First-principles data

formula & symmetry & functional & remark & enthalpy of formation [eV atom⁻¹] & experimental value \\
\hline
SrInAlTeSe$_{3}$ & Aem2 & r2SCAN & - & -1.2 & - \\
TaNb$_{2}$Au$_{3}$ & P4/mmm & r2SCAN & - & -0.1 & - \\
La$_{2}$IrTe & R$\bar{3}$m & HSE06 & - & -1.3 & - \\
Pt$_{2}$CuZn & Pmmm & MACE-MPA-0 (machine-learned potential) & - & -0.4 & - \\
CdAgBi & P6$_{3}$mc & SCAN & doubtful: it includes the strain energy of another functional's geometry & 0.1 & - \\
Ta$_{2}$Ti$_{2}$MoP$_{5}$ & P$\bar{6}$m2 & AM05 & - & -1.0 & - \\
BaSrCu$_{2}$S$_{2}$F$_{2}$ & P4mm & r2SCAN & - & -2.3 & - \\
HgMgSe2 & P3m1 & HSE06 & - & -0.9 & - \\
HfTiCu4Al2 & P-6m2 & PET-OMat-S (machine-learned potential) & - & -0.3 & - \\
CaGeAs2O8 & C2/m & r2SCAN & - & -1.9 & - \\
chalcopyrite silver gallium sulfide & - & LDA & - & -0.6 & formation enthalpy = -302.8 kJ/mol (298 K, EMF) \\
TiWB & Cmcm & HSE06 & - & -0.6 & - \\